Simulation summary

compound	symmetry	case	theory	remark	result
amorphous GaZnO_x (Ga/Zn = 5/1)	-	Ga atom (neighbours O at 1.83, 1.86, 1.87 and 1.90 Å; nearest metal Ga at 2.97 Å; 4.62 Å from the defect) at an O vacancy holding one H (charge 0; as H on metal; the missing O was bonded to 3 Ga; nearest metals Ga at 1.7 Å, Ga at 1.8 Å, Ga at 2.0 Å, Ga at 3.2 Å and Ga at 3.5 Å)	HSE06 on r²SCAN geometries	a learned potential made the glass; this form is never the stable one in HSE06	integrated s spin density within the atom's PAW sphere 0.006 electrons; p spin population ρ$_{p}$ inside the atom's PAW sphere 0.005 electrons; d-orbital spin population in the atom's PAW sphere 0.001 electrons
HfZrO4	Pc	Cu on Hf's site, polar orthorhombic phase, Hf and Zr in alternate (001) planes, charge -1, spin 1, about C1 symmetry, nucleus: O with 1 Cu at 1.93 Å and 2 Zr at 2.04 to 2.16 Å, 1.93 Å from the atom with the most spin	HSE	-	¹⁷O Fermi contact term -30.4 MHz; ¹⁷O axial hyperfine parameter b with A∥ = a + 2b -22.5 MHz; eQV_zz/h at the ¹⁷O nucleus -6.51 MHz; asymmetry parameter η 0.39; spin-up minus spin-down electron count in the atom's Voronoi cell 0.266 electrons; PAW-sphere s spin population of the atom 0.009 electrons
gas-phase dissociative electron attachment e⁻ + Sr(C5Me5) → Sr + C5Me5⁻	-	-	B2GP-PLYP-D3(BJ)//ωB97X-D3(BJ)	not checked against measurements	0 K thermochemical limit for the reaction 1.40 eV
amorphous Si3N4 with 4.3 NH2 and 4.3 NH per nm²	-	C atom (in C9H10O2Ru; bonded to H, 2 C and Ru; one of 5 alike) of reacted RuCpEt(CO)2 (inserted into a surface Si-N bond), coverage 0.86 per nm²	PBEsol ΔSCF on r²SCAN+rVV10 geometries	its lab check passed, but had no case like this; one small patch, and a learned potential made the glass; the surface is metastable, as it has a lower form; other products may be lower	binding energy E$_{b}$ of the carbon 1s level with respect to the vacuum level of the surface without adsorbates (calibrated to one measured line) 288.65 eV
Ru(0001), with a full layer of H in fcc hollows	-	C atom (bonded to 3 H and N; one of 8 alike) of intact adsorbed Zr(NMe2)4, coverage 0.99 per nm²	RPBE ΔSCF on r²SCAN+rVV10 geometries	not checked against measurements; partly dissociated, with a bond stretched by over 18%; a bond of the surface opens	C 1s CLS vs. C bonded to 3 H and N in gaseous tetrakis(dimethylamido)zirconium(IV), aligned to the vacuum level by adding the adsorbate-free slab's work function -0.76 eV
splitting of SiH$_{3}$-Br at the Si-Br bond by F⁻ under aqueous conditions	-	3 additional explicit water molecules, 1 M etchant, associative mechanism	LC-ωPBE-D3(BJ)/SMD//B3LYP-D4	this method missed its lab check	ΔG of the reactant complex vs. separated reactants (25 °C) 30.8 kJ mol⁻¹; Gibbs free energy change for forming the intermediate adduct from the separated reactants at 25 °C -25.3 kJ mol⁻¹; product-complex free energy at 25 °C, referenced to the free reactants -44.2 kJ mol⁻¹
aluminium (Al)	Fm$\bar{3}$m, no. 225	Al-site La at the energy barrier top for 1/6[11$\bar{2}$] shear on (111)	r²SCAN	not checked against measurements	E$_{seg}$ at the site nearest the fault plane, negative for binding -0.564 eV; Δγ per 1% of sites (dilute random solution estimate) -35.1 mJ/m²
InGaZnO4	P2/m	Sn on Ga's site next to a vacancy of Ga, Ga and Zn ordered in rows, charge -1, spin 1/2, about C1 symmetry, nucleus: Sn with 5 O at 1.94 to 2.06 Å, part of the defect, 4.01 Å from the atom with the most spin	PBEsol on HSE06 geometries	this charge is never the stable one	spin-up minus spin-down electron count in the atom's Voronoi cell 0.000 electrons
rocksalt Al$_{0.67}$Sc$_{0.33}$N co-doped with 8.33% Mg on the cation sublattice and 8.33% O on the anion sublattice	-	unstressed, disorder represented by a single Al$_{28}$Sc$_{16}$Mg$_{4}$N$_{44}$O$_{4}$ quasirandom cell	r²SCAN	the same calculation in r2SCAN+rVV10 missed its lab check	energy relative to the wurtzite-type (B4) structure 117.2 meV per formula unit
α-aluminium oxide	-	silicon on the oxygen site (SiO), charge state +4, off-site Si (interstitial–vacancy-like), free-carrier scattering neglected, defect concentration 1×10²⁰ cm⁻³	r²SCAN + T-matrix and Boltzmann transport	this method missed its lab check on dopants that give free carriers; the defect's scattering is probably a little low	average phonon-defect scattering rate at 2 THz 3.6 ns⁻¹; average phonon-defect scattering rate at 3 THz 24 ns⁻¹; average phonon-defect scattering rate at 4 THz 250 ns⁻¹; average phonon-defect scattering rate at 6 THz 330 ns⁻¹; average phonon-defect scattering rate at 8 THz 300 ns⁻¹; average phonon-defect scattering rate at 12 THz 280 ns⁻¹
freestanding ZrO$_{2}$ membrane with (101) faces and 8 cation layers, derived from the polar oIII polymorph (Pca2_1)	-	P ∥ c, 3 H$_{2}$O(ads) per face and 1 H⁺ transferred (+ face → − face) per 37 Å² cell	r²SCAN+rVV10	not checked against measurements	mean bond length ⟨d⟩ between OH and its 2 cation neighbours on the face with positive bound charge 2.29 Å; average net Bader charge of 2-fold cation-coordinated OH at the positive polar surface -0.71 e; mean bond length ⟨d⟩ between OH and its 3 cation neighbours on the face with positive bound charge 2.31 Å; average net Bader charge of 3-fold cation-coordinated OH at the positive polar surface -0.70 e; mean M–(μ_1-H$_{2}$O) distance on the P+ side 2.29 Å; average Bader charge of H$_{2}$O coordinated to 1 cation on the positively polarized surface -0.01 e
Zn at the Σ11 (113)[1-10] symmetric tilt grain boundary in fcc Ir	-	one solute atom per 0.86 nm²	GGA-PBEsol	only its sign in r2SCAN was checked against measurements	ΔW$_{sep}$ per solute atom (Rice-Wang), solute at the most stable site of either fracture surface, negative for embrittlement -1.13 eV